Computed values

DFT-PBEsol predicts that the band of the antisymmetric N-C stretch of CH3 bonded to N (mixed with the rock of CH3 bonded to N; skeletal bend at Si bonded to C, two N and O; the lower in wavenumber of 2 such; one mode per cell) at the reacting site after the step O-H* + SiMe2(NMe2)2 → O-SiMe(NMe2)2* + CH4 on low-cristobalite SiO2(101) (single-silanol coverage: 4.9 nm⁻²) (lateral cell size 1.6 nm²) (remark: such values missed their lab check in r2SCAN+rVV10; the product may have lower forms) has a harmonic wavenumber of 1147 cm⁻¹. a collision-limit estimate on ωB97M(2)//PBE0-D3(BJ) predicts that the gas-phase reaction [La(OtBu)3]2 → 2 La(OtBu)3 (remark: not checked against measurements) has a maximum possible log10 k∞ at 200 °C, k∞ in s⁻¹ of -7.4, a maximum possible log10 k∞ at 300 °C, k∞ in s⁻¹ of -2.6 and a maximum possible log10 k∞ at 400 °C, k∞ in s⁻¹ of 0.8. r2SCAN+rVV10 gives TaCl5 adsorbed on hydroxylated anatase TiO2(001), with 4.7 terminal OH per nm² (coverage 0.78 per nm², intact) (remark: the real surface's reconstruction is left out) a shortest Ta-O bond length between adsorbate and surface of 2.14 Å, a min. d(H···Cl), H-bond with surface O-H as the donor of 2.39 Å and a largest change in Ta–Cl bond distance upon adsorption of 0.108 Å. scalar-relativistic PBE0 gives a free pair of neutral aluminum and arsenic atoms (lowest electronic state found, relative to the separated-atom limit) (remark: not checked against measurements) an interaction energy at a separation of 0.2 Å of 8190.6 eV, an interaction energy at a separation of 0.25 Å of 5136.3 eV, an interaction energy at a separation of 0.3 Å of 3357.7 eV, an interaction energy at a separation of 0.35 Å of 2269.6 eV, an interaction energy at a separation of 0.4 Å of 1589.3 eV and an interaction energy at a separation of 0.45 Å of 1152.7 eV. rev-vdW-DF2 predicts that RuH(PF3) adsorbed on Ru(0001) (remark: a bond is so stretched that an adsorbate may be little more than its pieces; a ligand is bound by another atom than usual) has a Bader charge on the adsorbate (net) of -0.19 e, a work function change upon adsorption at one adsorbate per 1.02 nm² of -0.19 eV and a maximum harmonic vibrational wavenumber of the adsorbate of 1440 cm⁻¹. r2SCAN+rVV10 predicts that Be-Si co-doped wurtzite AlN with 8.33% Be and 8.33% Si on the cation sites (stress-free, Al40Be4Si4N48 SQS supercell, one configuration) has a c-axis longitudinal speed of sound under open-circuit conditions of 11.08 km s⁻¹. HSE06 on r2SCAN geometries predicts that an In atom (bonded to 6 O; 2.56 Å from the defect) at interstitial H (charge +1; as a hydroxyl; nearest metals Ga at 2.4 Å, In at 2.5 Å, Zn at 2.6 Å, In at 2.6 Å and Zn at 3.0 Å) in a-In–Ga–Zn–O with cation ratio In:Ga:Zn = 2:1:1 (remark: such values missed their lab check, which had only other elements; a learned potential made the glass; the sign means little, as η is near 1) has a ¹¹⁵In nuclear quadrupole coupling constant (C_Q) of 188 MHz. DFT-HSE06 gives a substitutional N impurity adjacent to a substitutional Zn impurity in Si (charge 0, spin 1/2, about Cs symmetry, nucleus: Si with 4 Si at 2.36 to 2.38 Å, 2.36 Å from the atom with the most spin, mean of 2 alike) (remark: the isotropic part lacks core polarization) a smallest-magnitude principal value of the ²⁹Si hyperfine tensor of -6.25 MHz, an intermediate-magnitude principal value of the ²⁹Si hyperfine tensor of -7.42 MHz and a ²⁹Si principal hyperfine coupling constant of largest magnitude of -25.2 MHz. DFT-r2SCAN gives a self-supporting film (orientation (001), thickness 0.64 nm) of TiSi2 (#70) (a < b < c, 3 atomic layers thick, T = 300 K, transport along [1-10]) (remark: not checked against measurements) a ballistic conductance normalised to width of 4.09 G₀/nm, a Sharvin conductance per unit area of 0.496 ×10¹⁵ S/m², a ratio of ballistic conductance per cross-sectional area to that of the bulk of 0.797 and a conductivity ratio σ/σ_bulk assuming equal, constant relaxation times of 0.343. RPBE//rev-vdW-DF2 gives CH2C(ads) → CHC(ads) + H(ads) on the Co(0001) surface an activation energy from the adsorbed reactant of 0.85 eV. r2SCAN+rVV10 predicts that the reaction Hf* + 4 Cl* + 2 CH3SH(g) → Hf vacancy + HfCl2(SCH3)2(g) + 2 HCl(g) at a top Hf atom (originally bonded to 4 O and 3 Cl) on chlorinated monoclinic HfO2(-111), with 9.2 Cl per nm² (1.31 nm² cell) (remark: this method missed its lab check on which materials etch; includes the strain of a crowded layer; may include a rearrangement of the surface) has an energy of the overall reaction per atom removed of 2.87 eV. r2SCAN+rVV10//rev-vdW-DF2 gives atomic carbon overlayer on the nickel (111) surface (simulation cell of 0.85 nm² in the surface plane) (remark: not checked against measurements; the surface itself rearranges) an integral formation energy per adsorbate at 9.4 nm⁻², CH4(g)/H2(g) references of 1.90 eV. B2GP-PLYP-D3(BJ)//ωB97X-D3(BJ) gives Cl⁺ fragment ion production via e⁻ + InCl(NH2)2 → In(NH2)2 + Cl⁺ + 2e⁻ in the gas phase (remark: not checked against measurements) a thermodynamic threshold energy at 0 K of 16.89 eV. r2SCAN+rVV10 predicts that one He atom in glassy HfSiO4 (site of lowest insertion energy in one supercell, nearest atom of the unperturbed glass 3.15 Å from its center, tightest contact He–O 3.15 Å, thermal motion neglected) (remark: a learned potential made the glass) has a maximum guest harmonic frequency in the frozen-host approximation of 90 cm⁻¹ and a harmonic vibrational frequency of the guest's 2nd highest mode with the glass atoms frozen of 70 cm⁻¹. DFT-HSE06 predicts that the Al_In-H complex near the amorphous Al2O3/bixbyite In2O3(001) interface (6.6 Å from interface 1, on the bixbyite In2O3 side) (remark: one site in one model; its depth differs with its charge) has a net spin moment of the cell at charge +2 of 1 Bohr magnetons and a largest Hirshfeld-projected spin on any one atom, an O atom, charge state +2 of 0.48 Bohr magnetons. binary-encounter-Bethe (BEB) theory on Hartree-Fock orbitals with an ωB97M-V threshold predicts that gaseous InI2 (name: indium diiodide) (remark: not checked against measurements) has a total electron ionization cross section at 10 eV of 0.296 Å², a total electron ionization cross section at 12 eV of 1.90 Å², a total electron ionization cross section at 15 eV of 4.82 Å², a total electron ionization cross section at 20 eV of 8.50 Å², a total electron ionization cross section at 30 eV of 12.2 Å² and a total electron ionization cross section at 50 eV of 14.4 Å². DFT-r2SCAN predicts that an In atom (bonded to 6 O at 2.14 to 2.30 Å) in a-In–Ga–Zn–O with cation ratio In:Ga:Zn = 5:1:6 (quenched, defect-free, sample ID 2) (remark: such values missed their lab check, which had only other elements; a learned potential made the glass) has a ¹¹⁵In nuclear quadrupole coupling constant (C_Q) of 95 MHz and a quadrupole asymmetry parameter η of 0.88. DFT-r2SCAN predicts that C at the symmetric Σ9 (221)[1-10] tilt GB in Mo (bcc) (boundary loaded with 1.12 solute atoms per nm²) (remark: this method missed its lab check) has a most negative segregation energy among the sites, from the most stable site in bulk Mo (negative = attractive) of -2.23 eV. PBE0-D3(BJ)//ωB97X-D3(BJ) predicts that the gas-phase ion-pair formation e⁻ + PCl2(NHtBu) → PCl2⁻ + NHtBu⁺ (rearranged) + e⁻ (remark: not checked against measurements) has a thermodynamic threshold energy at 0 K of 6.65 eV. r2SCAN-D4//ωB97X-D3(BJ) predicts that the gas-phase dissociation InF3(CO) → InF3 + CO (remark: not checked against measurements) has a bond cleavage energy at 0 K of 0.51 eV. DFT-r2SCAN predicts that an O atom (bonded to 1 In and 2 Ga; 3.74 Å from the defect) at interstitial H (charge +1; as a hydroxyl; nearest metals Zn at 2.2 Å, Zn at 2.4 Å, In at 2.5 Å, Ga at 2.7 Å and Ga at 2.8 Å) in non-crystalline InGaZnO4 (remark: not checked against measurements; a learned potential made the glass; without the cell's charged background, about 0.2 eV higher per unit of positive charge; with the core hole its sign may differ) has an initial-state O 1s core-level shift (CLS) from the mean O binding energy in the defect-free film of 0.15 eV and an initial-state O 1s core-level binding energy shift relative to the same atom in the defect-free structure of 0.06 eV. HSE06 ΔSCF on r2SCAN+rVV10 geometries gives a C atom (in CH3O; bonded to 3 H and O) of reacted MeOH (split into CH3O (on Ga) and H (on N)) on clean (10-10)-oriented GaN surface (adsorbed at a surface density of 1.01 × 10¹⁴ per cm²) (remark: its lab check passed, but had no case like this; other products may be lower) a BE(C 1s) relative to E_vac of the surface prior to adsorption (single-line experimental calibration) of 290.23 eV. ωB97M-V//ωB97X-D3(BJ) gives the gas-phase dissociation Ru(EtCp)(CO)2 → Ru(CO)2 + EtCp (remark: not checked against measurements) a bond cleavage energy at 0 K of 4.17 eV. PBE0-D3(BJ)/SMD//B3LYP-D4 with no outer waters gives the solution-phase reaction HF + [SiF3(OH)3]²⁻ → H2O + [SiF4(OH)2]²⁻ (solvent: water) (remark: not checked against measurements, and ωB97M-V/SMD's mean absolute error on binding constants is 8.1 log units) a logarithm of the equilibrium constant (log_10 K) at 25 °C of 12.1.